layer of atomic O on the Al-terminated γ-TiAl(110) surface, indices of the four-atom cell, 10.2 O atoms/nm²
functional: BEEF-vdW on rescaled rev-vdW-DF2 geometries
remark: the same calculation in rev-vdW-DF2 missed its lab check on pure metals
mean E_ads per O from H2O(g) with release of H2(g), negative for exothermic adsorption: -1.95 eV

atomic O adlayer on the Al-terminated RuAl(100) surface, O coverage of 9.8 atoms/nm²
functional: rev-vdW-DF2
remark: this method missed its lab check on pure metals; the layer reconstructs the surface, and other reconstructions may be lower
mean E_ads per O from H2O(g) with release of H2(g), negative for exothermic adsorption: -1.13 eV

Pt(111) surface bearing a layer of atomic O, O coverage of 10.6 atoms/nm²
functional: rev-vdW-DF2
remark: this method missed its lab check on pure metals; the layer reconstructs the surface, and other reconstructions may be lower
mean E_ads per O from H2O(g) with release of H2(g), negative for exothermic adsorption: 1.51 eV

Pd(111) surface bearing a layer of atomic O, O coverage of 15.1 atoms/nm²
functional: RPBE on rescaled rev-vdW-DF2 geometries
remark: the same calculation in rev-vdW-DF2 missed its lab check on pure metals; metastable, as a structure with a displaced host atom lies over 1 eV lower
mean E_ads per O from H2O(g) with release of H2(g), negative for exothermic adsorption: 2.38 eV

a layer of atomic O on the Si-terminated hexagonal MoSi2(10-11) surface, 9.8 O atoms/nm²
functional: rev-vdW-DF2
remark: this method missed its lab check on pure metals; the layer reconstructs the surface, and other reconstructions may be lower
mean E_ads per O from H2O(g) with release of H2(g), negative for exothermic adsorption: -1.34 eV